According to BEEF-vdW, a (001) slab of Au3In (t ≈ 10 Å, outermost In atoms replaced with Al) has a work function φ of 5.3 eV.
According to DFT-PBEsol, the Au4PtY5(110) surface in P4/mmm (thickness t = 10.0 Å) has a work function φ of 3.3 eV.
According to rVV10, the (110) surface of USb in Pm-3m (15.6 Å film) has a work function φ of 4.0 eV.
According to DFT-r2SCAN, silicon at the gallium position (Si_{Ga}) in GaGeO3 in P-31m (1 out of 6) has a length of lattice vector a of 4.943 angstrom, a length of lattice vector c of 5.973 angstrom, a mean dopant–neighbour distance over the 6 closest atoms of 1.814 angstrom and a relative change in volume per atom of 1.057 %.
At the BEEF-vdW level, GeMn2NV in I4/mcm shows a N(E) within ~0.4 eV of E_F of 0.854 states/eV per atom, a degree of spin polarisation around E_F of -8.94 % and a largest atomic spin magnetic moment of 1.978 μ_B.
At the MS1 level, ZnWN2 in P63mc (remark: doubtful: it includes the strain energy of another functional's geometry) shows an E_f of -0.2 eV atom⁻¹.
At the DFT (LDA) level, Ag3Au2 in Fdd2 shows a N(E) within ~0.2 eV of E_F of 0.280 states/eV per atom.
According to DFT-r2SCAN, Mg3Pd2PtY3 in P-62m has a N(E) within ~0.2 eV of E_F of 0.693 states/eV per atom.
At the DFT (LDA) level, AgAl3Ti2 in Cmmm shows a Θ_D (elastic) of 492.7 K.
According to DFT (LDA), a neutral indium monovacancy (V_{In}) (site 3 of 5) in a sheet of GaIn5Se5Te (36 atoms per supercell) has a calculated max. energy gap near E_F of 0.876 eV and a calculated energy gap between occupied and unoccupied states of 0.000 eV.
At the DFT-HSE06 level, FeIr2PdTi2Zn2 in P-4m2 shows a calculated bandgap of 0.0 eV.
According to DFT (LDA), lead at the tin position (Pb_{Sn}) in K2NbO6Sn in Fm-3m (1 out of 4) has a N(E) within ~0.4 eV of E_F of 0.511 states/eV per atom.